When Al3AsSb2 (Imm2) is calculated with PET-MAD-S 1.6+D3(BJ) (machine-learned potential), the lowest zone-center optical phonon frequency (negative if imaginary) is 66.68 cm-1.